DFT results

1. Cu2Mn3F10 (P-1): r²SCAN+U mass density 4.36 g/cm³, ΔE vs. competing phases 43 meV/atom
2. CaMgBeN₂ (P4/nmm, #129): r²SCAN+rVV10 mass density 2.34 g/cm³, ΔE vs. competing phases 107 meV/atom, cohesion energy 4.57 eV atom⁻¹
3. KNaPt2Te4 (Cm): PBE mass density 6.64 g/cm³, ΔE vs. competing phases 79 meV/atom, cohesion energy 3.40 eV atom⁻¹
4. HgO (Pm3̄m, #221): r²SCAN+rVV10 mass density 13.81 g/cm³, ΔE vs. competing phases 438 meV/atom, cohesion energy 1.81 eV atom⁻¹, N(E_F) 0.26 per eV per atom [observed: HgO (Pnma): cohesive energy 401.32 kJ/mol (298 K); HgO (red, orthorhombic, Pnma): density 11.1 g/cm³ (298 K)]
5. Ba₂TiO₄ (C2/m, #12): PBE mass density 5.08 g/cm³, ΔE vs. competing phases 12 meV/atom, cohesion energy 6.10 eV atom⁻¹ [observed: Ba2TiO4 (P21/c): density 5.3 g/cm³ (pycnometric)]
6. RuP4H4 (C2221): r2SCAN mass density 3.52 g/cm³, ΔE vs. competing phases 22 meV/atom, cohesion energy 3.51 eV atom⁻¹
7. RhTe₆I₃ (R3̄c, #167): r²SCAN+rVV10 mass density 6.04 g/cm³, ΔE vs. competing phases -38 meV/atom, cohesion energy 2.76 eV atom⁻¹
8. TlTaCl₆ (P312, #149): PBE mass density 2.95 g/cm³, ΔE vs. competing phases 6 meV/atom, cohesion energy 3.69 eV atom⁻¹